Zn₃Hg₅Se₄Te₄ in #8 (P1 order with 50% unlike pairs) was studied in r²SCAN, where its energy per atom referenced to the Cm-ordered phase with 58% unlike pairs equals 3.037 meV/atom.

Within rev-vdW-DF2, Ta4Se3S5 in Cm (Cm order with 50% unlike pairs) (remark: doubtful: it includes the strain energy of another functional's geometry) is found to have an energy per atom referenced to the Cm-ordered phase with 58% unlike pairs of 1.465 meV/atom.